Computed values

Q: What does BEEF-vdW give for a (100) surface slab of Ga2Mo2Hf (with a thickness of about 10 Å, orientation given in the ordered crystal's own axes)?
A: The work function is 4.52 eV.